With RPBE, we obtain for Si diffusion in bulk fcc Al (remark: the same calculation in r2SCAN missed its lab check) a diffusion barrier of the Si_AlV_Al pair of 0.52 eV.